1. model 2 HfO$_2$/SiO$_2$/Si(001) heterostructure, O atom (bonded to 2 Si at 1.63 to 1.64 Å with an angle of 149°; 2.0 Å from the defect's centre; at the Si/SiO2 interface at the channel's upper face) at a Si dangling bond (backed by two Si and one O) with added F (charge 0; 0.1 Å into the amorphous SiO2 from the Si/SiO2 interface at the channel's upper face) in a stack: PBEsol ΔSCF on HSE06 geometries (remark: atoms' shifts narrowly missed their lab check; one small model of the interface) core-level O 1s binding-energy shift (relative to the same atom without the defect) 0.14 eV, initial-state part of the O 1s shift (relative to the same atom without the defect) 0.11 eV, final-state (screening) part of the O 1s shift (relative to the same atom without the defect) 0.03 eV
2. bare Si0.5Ge0.5(100), with buckled dimers (p(2×2)), F atom (bonded to Si of the surface) of reacted NF3 (split into FN (on Ge and Si), F (on Si) and F (on Ge)), coverage 0.82 per nm²: HSE06 ΔSCF on r2SCAN+rVV10 geometries (remark: not checked against measurements; one random arrangement of the alloy; other products may be lower) core-level F 1s binding-energy shift (relative to F bonded to N in gaseous NF3) -4.64 eV
3. melt-quenched amorphous InGaZnO$_4$ (quench rate 270 K/ps), O atom (bonded to 2 In and 2 Zn; 2.97 Å from the defect) at an O vacancy with one H 4.0 Å away (charge +1; as H on metal; the missing O was bonded to 1 In and 2 Zn; the metals nearest to the vacant site are Zn at 1.8 Å, In at 2.2 Å, Zn at 2.3 Å, In at 2.8 Å and Ga at 3.1 Å): DFT (r2SCAN) (remark: such values missed their lab check; a learned potential made the glass; includes a lasting rearrangement of the glass) quadrupole coupling C_Q of ¹⁷O 1.89 MHz, field-gradient asymmetry η 0.80
4. amorphous In-Ga-O with In:Ga = 1:2, Ga atom (with a share of the trapped electrons; neighbours O at 1.87, 1.96 and 2.21 Å; nearest metal In at 2.68 Å; 1.25 Å from the defect) at an O vacancy (charge 0; the missing O was bonded to 1 In and 2 Ga; nearest metals Ga at 1.2 Å, In at 2.2 Å, Ga at 2.6 Å, Ga at 2.8 Å and Ga at 3.5 Å): LAK on r2SCAN geometries (remark: such values missed their lab check; a learned potential made the glass) quadrupole coupling C_Q of ⁷¹Ga 32.4 MHz, field-gradient asymmetry η 0.37
5. H-terminated Si(110) (one H per surface Si atom), etch step (*Si)(*SiH)2Si• + CH3Cl(g) → (*Si)(*SiH)2SiCl + CH3(g) (the dangling bond taking Cl from CH3Cl), in-plane cell area of 1.25 nm²: HSE06-D3(BJ)//r2SCAN+rVV10 (remark: its k-points omit Γ, so the gap may be too wide) lowest unoccupied level of the slab (after the step, with any gaseous product gone, relative to vacuum) -3.20 eV
6. amorphous In-Ga-O with In:Ga = 1:5, O atom (bonded to 3 Ga; 3.69 Å from the defect) at an O vacancy with two H 4.0 and 5.8 Å away (charge +2; as one H on metal and a hydroxyl; the missing O was bonded to 3 Ga; the metals nearest to the vacant site are Ga at 2.1 Å, Ga at 2.2 Å, Ga at 2.6 Å, Ga at 2.8 Å and Ga at 3.0 Å): HSE06 on r2SCAN geometries (remark: such values missed their lab check; a learned potential made the glass; includes a lasting rearrangement of the glass) quadrupole coupling C_Q of ¹⁷O 6.26 MHz
7. the aqueous cleavage of the Si-N bond of SiF3-NHSiH3 (a cluster model of silicon nitride) by HF2⁻, 1 further explicit water, etchant at 1 mol/L, associative path: PBE0-D3(BJ)/SMD//B3LYP-D4 (remark: this method missed its lab check; with so few waters the barrier may be far off; ωB97M-V's Si-N barriers are far below those from measured etch rates) Gibbs energy barrier at 25 °C (largest rise from the reactants or any minimum reached first) 31.7 kJ/mol, log10 of the Eyring rate per bond in s⁻¹ (25 °C, 1 mol/L of etchant) 7.2
8. HfO2 on Si(001), O atom (bonded to 1 B at 1.36 Å and 1 Si at 1.70 Å with an angle of 135°; bonded to the added B; 0.2 Å into the Si from the interface) at a Si dangling bond (backed by two Si and one O) with B in place of the Si (charge 0; 0.9 Å into the Si from the interface) in a stack: HSE06 ΔSCF (remark: atoms' shifts narrowly missed their lab check; one small model of the interface; includes this model's interface dipole) core-level O 1s binding-energy shift (relative to the mean line inside the amorphous HfO2 without the defect) 1.38 eV